Simulation summary

HSEsol gives cubic Cu₅FeO₈ (space group F4̄3m, no. 216) a largest atomic moment of 3.75 μB, a magnetisation of 0.26 T and a lead of parallel spins over the best other order of -76 meV per magnetic atom.